{"formula": "2H-CuAlO₂", "sg": "P6₃/mmc", "xc": "DFT (r2SCAN)", "m_e* in the ab plane [mₑ]": 1.4, "electron effective mass along c [mₑ]": 0.40}
{"formula": "Cs3Ag2O4", "sg": "Cmcm", "xc": "r²SCAN shifted to the HSE06 gap", "refractive index for 589 nm light polarised parallel to the a-axis": 2.26, "refractive index n along [010] at λ = 589 nm": 1.94, "refractive index at 589 nm for light polarized along c": 3.84}
{"formula": "triclinic AuO(OH)", "sg": "P-1", "xc": "r²SCAN with spin–orbit coupling", "VB spin splitting [meV]": 0.00, "VB spin-splitting coefficient α [eV Å]": 0.00, "spin-orbit-induced spin splitting in the conduction band [meV]": 0.00, "coefficient α of the linear-in-k spin splitting in the conduction band [eV Å]": 0.00}
{"formula": "Ag12AlSn3", "sg": "P4/mmm", "xc": "DFT (r2SCAN)", "λ_dip (reflectance) [nm]": 480, "reflectivity at the bottom of the spectral dip [%]": 56}
{"formula": "VGaAl2", "sg": "I-4m2", "xc": "DFT (r2SCAN)", "shear modulus [GPa]": 107, "Young's modulus E [GPa]": 253, "transverse contraction ratio": 0.18, "mass density [g/cc]": 5.08, "bulk modulus under hydrostatic loading [GPa]": 133, "universal anisotropy factor A_U": 0.17}
{"formula": "Pd2Au5In", "sg": "Pbam", "xc": "DFT (r2SCAN)", "bare plasma frequency ω_pl [eV]": 4.91, "RMS Fermi velocity [×10⁵ m/s]": 7.91, "bulk resistivity × electron mean free path [×10⁻¹⁶ Ω m²]": 18.1, "minimum plasma energy ħω_p [eV]": 4.62, "largest intraband plasma frequency [eV]": 5.24, "best-axis ρλ [×10⁻¹⁶ Ω m²]": 15.8}
{"formula": "C12H14N4O2", "sg": "P21/c", "xc": "r²SCAN+rVV10", "hull distance [meV atom⁻¹]": 209, "cohesive energy [eV atom⁻¹]": 4.85, "mass density [g/cc]": 1.50}
{"formula": "triclinic RbHg(HF₂)F₄", "sg": "P-1", "xc": "hybrid DFT (HSE06)", "calculated band gap E_g [eV]": 2.7}
{"formula": "triclinic Rh₃PtSn", "sg": "P-1", "xc": "DFT (r2SCAN)", "Pt magnetic moment [μB]": 0.13}
{"formula": "MnSnVSe3", "sg": "Cmcm", "case": "119Sn Mössbauer spectrum", "xc": "DFT (r2SCAN)", "Sn isomer shift relative to CaSnO₃ or SnO₂ [mm/s]": 2.46, "tin quadrupole splitting Δ [mm/s]": -0.90, "EFG V_zz (Sn) [×10²¹ V/m²]": 10.5, "asymmetry parameter of the electric field gradient at Sn": 0.47}
{"formula": "orthorhombic Cu₂ZnSiS₄", "xc": "DFT (r2SCAN)", "EFG V_zz (Cu) [×10²¹ V/m²]": -1.68, "asymmetry parameter of the electric field gradient at Cu": 0.88, "unsigned quadrupole coupling constant (QCC) of Cu [MHz]": 8.95, "highest Cu NQR frequency [MHz]": 5.02, "EFG V_zz (Zn) [×10²¹ V/m²]": 1.48, "asymmetry parameter of the electric field gradient at Zn": 0.42}
{"formula": "monoclinic Ca₈In₂Sn", "sg": "C2/m", "xc": "DFT (r2SCAN)", "DOS at E_F [per eV per atom]": 0.39}